Calculated properties

With HSE06-D3(BJ)//r²SCAN+rVV10 with a CCSD(T) cluster correction, we obtain for the reaction O-H* + MoCl5 → O-MoCl4* + HCl on Si0.5Ge0.5(100) with OH on each dimer's Si and H on its Ge, on alternate sides of the row (slab cell with a surface area of 1.22 nm²) (remark: not checked against measurements; one random arrangement of the alloy) a ΔE_r for forming the adsorbed products from the non-interacting reactants of -1.47 eV, a reaction energy to the fully separated products, referenced to the separated reactants of -1.17 eV and a product desorption energy of 0.30 eV. With rev-vdW-DF2//r²SCAN+rVV10, we obtain for the reaction O-H* + HfCp(OMe)3 → O-Hf(OMe)3* + CpH (HfCp(OMe)3 = (cyclopentadienyl)trimethoxohafnium) at a full inhibitor layer of aniline (bound by aniline + OH* → C6H6N* + H2O; 4.2 per nm²) on amorphous HfO2 with 6.7 OH/nm² (slab cell with a surface area of 1.19 nm²) (remark: not checked against measurements; from a constrained structure, not a true saddle; one patch of a glass that a learned potential made) a ΔE‡ relative to the separated reactants of 3.13 eV, an E_a from the adsorbed state of 3.71 eV and an inhibitor-induced shift in transition-state energy (inhibited minus uninhibited surface, each at its best site) of 4.41 eV. Calculations on the reaction Ru(PhEt)(Et-chd) → C16H21Ru* + H* (by C-H scission; Ru(PhEt)(Et-chd) = (1-ethyl-1,4-cyclohexadiene)(ethylbenzene)ruthenium) on bare Cu(111) (1.48 nm² cell, gas at 10 Pa) with transition-state theory on optB88-vdW//r²SCAN+rVV10 (remark: r2SCAN+rVV10 missed its lab check on sticking probabilities; a lower path may exist; assumes that the H is carried off; with estimated vibrations) yield a log10 of the net rate per site in s⁻¹ at 150 °C, ignoring competing reactions of -3.7, a log10 of the net rate per site in s⁻¹ at 250 °C, ignoring competing reactions of -3.2, a log10 of the net rate per site in s⁻¹ at 350 °C, ignoring competing reactions of -2.9 and a log10 of the net rate per site in s⁻¹ at 450 °C, ignoring competing reactions of -2.6. With rev-vdW-DF2//r²SCAN+rVV10, we obtain for the reaction O-H* + Ru(tmm)(CO)3 → O-Ru(CO)3(tmm·H)* (Ru(tmm)(CO)3 = tricarbonyl(trimethylenemethane)ruthenium) at a full inhibitor layer of butylphosphonic acid (bound by BuPO3H2 + OH* → PC4H10O3* + H2O; 3.4 per nm²), less one molecule per cell, on amorphous MoO3 with 4.1 OH/nm² (model of the native oxide on Mo) (slab cell with a surface area of 1.46 nm²) (remark: not checked against measurements; one patch of a glass that a learned potential made; the reference layer relaxed to a lower form) a ΔE_r for forming the adsorbed products from the non-interacting reactants of 1.10 eV. Calculations on the reaction O-H* + Si(NCO)4 → O-Si(NCO)3* + HNCO at a full inhibitor layer of (dimethylamino)trimethylsilane (bound by SiMe3(NMe2) + H* → SiC3H9* + C2H7N; 0.7 per nm²) on SiOCH, modeled as methylated amorphous SiO2 with 2.8 Si-CH3 and 1.4 OH per nm² (surface cell area 1.45 nm², p = 10 Pa) with transition-state theory on r²SCAN+rVV10 (remark: not checked against measurements; one patch of a glass that a learned potential made; the slab may have a lower form; with estimated vibrations) yield a log10 k_des (k_des in s⁻¹) for the gaseous product at 250 °C of 12.5 and a log10 of the reactive sticking coefficient at 250 °C of -16.8. With transition-state theory on optB88-vdW//r²SCAN+rVV10, we obtain for the reaction C4H10N* + H2O → BuNH2 + OH* at a full inhibitor layer of butylamine (bound by BuNH2 → C4H10N* + ½ H2; 6.1 per nm²) on bare W(110) slab (surface cell area 1.48 nm², p = 10 Pa) (remark: r2SCAN+rVV10 missed its lab check on layers' densities and losses; the loss may only thin the layer) a log10 of the net rate per site in s⁻¹ at 150 °C, ignoring competing reactions of -5.4, a log10 of the net rate per site in s⁻¹ at 250 °C, ignoring competing reactions of -4.1, a log10 of the net rate per site in s⁻¹ at 350 °C, ignoring competing reactions of -3.2 and a log10 of the net rate per site in s⁻¹ at 450 °C, ignoring competing reactions of -2.5. Calculations on the reaction [C2H3O2]* + MoCp2H2 → H* + [C2H3O2]MoH(C5H5)2 (MoCp2H2 = bis(cyclopentadienyl)dihydridomolybdenum) at a full inhibitor layer of acetic acid (bound by AcOH + NH2* → C2H3O2* + NH3; 4.3 per nm²), less one molecule per cell, on amorphous Si3N4 with 4.3×10¹⁴ cm⁻² NH2 and 4.3×10¹⁴ cm⁻² NH (slab cell with a surface area of 1.16 nm²) with r²SCAN+rVV10 (remark: not checked against measurements; its edge-sharing tetrahedra may be unusually reactive; one patch of a glass that a learned potential made; the slab has a lower form) yield a ΔE_r for forming the adsorbed products from the non-interacting reactants of 0.42 eV and a reaction energy to the fully separated products, referenced to the separated reactants of 1.44 eV. Calculations on MoCl5 adsorbed on a full inhibitor layer of (dimethylamino)dimethyl(octyl)silane (bound by SiMe2(nOct)(NMe2) → SiC12H28N* + ½ H2; 2.6 per nm²) on bare Mo(110) (1.54 nm² cell) with r²SCAN+rVV10 (remark: the adsorbed precursor is ionized, so this holds only at about one per cell) yield a nearest-neighbour distance from the molecule's Cl to inhibitor H of 2.46 Å, an elevation of the precursor's Mo above the highest non-hydrogen atom of the undisturbed layer of -1.2 Å and a Bader charge of the adsorbate of -0.86 e. Calculations on the reaction AlH3(NMe3) → AlH2(NMe3)* + H* (AlH3(NMe3) = trihydrido(trimethylamine)aluminium) at a full inhibitor layer of butanethiol (bound by BuSH → C4H9S* + ½ H2; 5.7 per nm²) on bare Ru(0001) slab (slab cell with a surface area of 1.57 nm²) with rev-vdW-DF2//r²SCAN+rVV10 (remark: not checked against measurements; from a constrained structure, not a true saddle; other bonds change too; the inhibitors move aside, over an unknown barrier; the top may be a constrained point on the way into the layer) yield a ΔE‡ relative to the separated reactants of 2.23 eV and an inhibitor-induced shift in transition-state energy (inhibited minus uninhibited surface, each at its best site) of 6.21 eV. Calculations on the reaction O-H* + Hf(NEtMe)4 → O-Hf(NEtMe)3* + HNEtMe (Hf(NEtMe)4 = tetrakis(ethylmethylamido)hafnium) on hydroxylated (0001) face of hexagonal wurtzite ZnO with OH in bridging positions at 5.6 groups per nm² (slab cell with a surface area of 1.08 nm²) with r²SCAN+rVV10 (remark: not checked against measurements; other bonds change too; the polar slab has an unscreened field) yield a ΔE_r for forming the adsorbed products from the non-interacting reactants of -3.44 eV, a reaction energy to the fully separated products, referenced to the separated reactants of -2.88 eV and a product desorption energy of 0.55 eV. With transition-state theory on optB88-vdW//r²SCAN+rVV10, we obtain for the reaction HfCl4 → HfCl3* + Cl* at a full inhibitor layer of 3-hexyne (bound by hexyne → C6H10*; 0.6 per nm²) on model Ru native oxide: disordered RuO2 overlayer on Ru(0001), 3.8 OH per nm² (surface cell area 1.57 nm², p = 10 Pa) (remark: not checked against measurements; its electronic state is in doubt; one patch of a glass that a learned potential made; the product can fall back, so it assumes a further step that takes 1 s; with estimated vibrations) a log10 of the net rate per site in s⁻¹ at 150 °C, ignoring competing reactions of -3.5, a log10 of the net rate per site in s⁻¹ at 250 °C, ignoring competing reactions of -2.8 and a log10 of the net rate per site in s⁻¹ at 350 °C, ignoring competing reactions of -2.4. With r²SCAN+rVV10, we obtain for the reaction 2 CH3SO3* → C2H6SO3* + SO3* at a full inhibitor layer of methanesulfonic acid (bound by MeSO3H → CH3SO3* + ½ H2; 5.6 per nm²) on TiN (100), bare (slab cell with a surface area of 1.78 nm²) a Bader atomic charge of the Ti atom taking part in the reaction, at the transition state of 1.99 e, a Bader atomic charge of the C atom taking part in the reaction, at the transition state of 0.16 e and a Bader atomic charge of the S atom taking part in the reaction, at the transition state of 2.73 e. With transition-state theory on HSE06-D3(BJ)//r²SCAN+rVV10, we obtain for the reaction [C4H9S]* + Hf(NMe2)4 → NMe2* + [C4H9S]Hf(NMe2)3 (Hf(NMe2)4 = tetrakis(dimethylamido)hafnium) at a full inhibitor layer of butanethiol (bound by BuSH + NH2* → C4H9S* + NH3; 3.4 per nm²) on NH2/H-terminated Si(100)-(2×1) (one of each per dimer, all NH2 on the same side of the dimer row) (surface cell area 1.18 nm², p = 10 Pa) (remark: not checked against measurements; with estimated vibrations) an activation energy for reaction out of the adsorbed state from the Arrhenius equation at 250 °C of 2.25 eV, a log10 of the first-order rate constant for reaction of the adsorbed species, in s⁻¹, at 250 °C of -11.8, a decadic logarithm of the reverse reaction rate constant, k in s⁻¹, at 250 °C of -11.7, a log10 k_des (k_des in s⁻¹) for the gaseous product at 250 °C of 12.6 and a log10 of the reactive sticking coefficient at 250 °C of -25.3. With r²SCAN+rVV10, we obtain for the reaction [C6H5O3P]H* + MoCl5 → [C6H5O3P]MoCl4* + HCl at a full inhibitor layer of phenylphosphonic acid (bound by PhPO3H2 + OH* → PC6H6O3* + H2O; 3.6 per nm²), less one molecule per cell, on amorphous Al2O3 with 7.2 OH/nm² (slab cell with a surface area of 1.11 nm²) (remark: an unconfirmed saddle; one patch of a glass that a learned potential made; the reference layer relaxed to a lower form; the slab has a lower form) a Bader atomic charge of the O atom taking part in the reaction, at the transition state of -1.40 e, a Bader atomic charge of the H atom taking part in the reaction, at the transition state of 0.51 e, a Bader atomic charge of the Mo atom taking part in the reaction, at the transition state of 2.16 e and a Bader atomic charge of the Cl atom taking part in the reaction, at the transition state of -0.44 e. Calculations on the reaction Ru(PhEt)(Et-chd) → C16H21Ru* + H* (by C-H scission, and then H2O leaves to the gas, taking the surface's OH with it; Ru(PhEt)(Et-chd) = (1-ethyl-1,4-cyclohexadiene)(ethylbenzene)ruthenium) on wurtzite-structure (B4) CoO(0001) with 5.7 bridging OH per nm², standing in for the native oxide of cobalt (slab cell with a surface area of 1.40 nm²) with r²SCAN+rVV10 yield a d_TS(H–O) of the bond formed in the reaction of 1.25 Å, a d_TS(C–Co) of the bond formed in the reaction of 2.20 Å, a C–H separation at the saddle point for the bond that breaks of 1.46 Å and a lower bound on the imaginary frequency of the transition state of 1236 cm^-1. With transition-state theory on optB88-vdW//r²SCAN+rVV10, we obtain for the reaction Ru(EtCp)* + H2 → RuH* + EtCpH on amorphous WO3 with 4.1 OH per nm² (a model of tungsten's native oxide), carrying the product of O-H* + Ru(EtCp)(dmpd) → O-Ru(EtCp)* + Hdmpd (1.46 nm² cell, gas at 10 Pa) (remark: not checked against measurements; a lower path may exist; one patch of a glass that a learned potential made; the precursor's own reaction is doubtful; with estimated vibrations) an activation energy for reaction out of the adsorbed state from the Arrhenius equation at 250 °C of 1.04 eV, a log10 of the first-order rate constant for reaction of the adsorbed species, in s⁻¹, at 250 °C of 3.1, a decadic logarithm of the reverse reaction rate constant, k in s⁻¹, at 250 °C of 8.1 and a log10 of the forward turnover frequency in s⁻¹ at 250 °C, neglecting the reverse reaction of -4.6. With r²SCAN+rVV10, we obtain for bis(ethylcyclopentadienyl)ruthenium adsorbed on a full inhibitor layer of butanal (bound by butanal → C4H7O* + ½ H2; 6.1 per nm²), less one molecule per cell, on bare Co(0001) slab (slab cell with a surface area of 1.47 nm²) (remark: not checked against measurements; the reference layer relaxed to a lower form) a non-dissociative adsorption energy (negative if bound) of -0.58 eV. With transition-state theory on optB88-vdW//r²SCAN+rVV10, we obtain for the reaction O-H* + HfCl4 → O-HfCl3* + HCl at a full inhibitor layer of 3-hexyne (bound by hexyne + H* → C6H11*; 2.8 per nm²) on Cu2O(100) with bridging OH at an areal density of 5.6/nm², standing in for copper's native oxide (surface cell area 1.43 nm², p = 10 Pa) (remark: not checked against measurements; a higher saddle may lie on the way; an unconfirmed saddle; the rate leaves out the wait in a deeper state, so may be far too fast; with estimated vibrations) a log10 of the net rate per site in s⁻¹ at 150 °C, ignoring competing reactions of 2.6, a log10 of the net rate per site in s⁻¹ at 250 °C, ignoring competing reactions of 1.9 and a log10 of the net rate per site in s⁻¹ at 350 °C, ignoring competing reactions of 1.4. With ωB97M-V//r²SCAN+rVV10, we obtain for the reaction MoO(OH)(acac)2* + H2 → MoHO(OH)(acac)* + Hacac on AlN(0001), with NH2 on three in four of the top Al atoms and NH3 on the rest, carrying the product of N-H* + MoO2(acac)2 → N-MoO(OH)(acac)2* (slab cell with a surface area of 1.00 nm²) (remark: not checked against measurements; an unconfirmed saddle; the polar slab has an unscreened field; the precursor's own reaction is doubtful; the saddle covers only part of the step) a ΔE‡ relative to the separated reactants of 0.84 eV. Calculations on the reaction RuCp2 → C10H9Ru* + H* (by C-H scission; RuCp2 = bis(cyclopentadienyl)ruthenium) on bare Ir(111) (1.02 nm² cell, gas at 10 Pa) with transition-state theory on optB88-vdW//r²SCAN+rVV10 (remark: r2SCAN+rVV10 missed its lab check on sticking probabilities; a higher saddle may lie on the way; assumes that the H is carried off; crowded by its periodic images; the adsorbed molecule has a nearly broken bond) yield a log10 of the net rate per site in s⁻¹ at 150 °C, ignoring competing reactions of -2.5, a log10 of the net rate per site in s⁻¹ at 250 °C, ignoring competing reactions of 0.5, a log10 of the net rate per site in s⁻¹ at 350 °C, ignoring competing reactions of 2.5 and a log10 of the net rate per site in s⁻¹ at 450 °C, ignoring competing reactions of 3.4.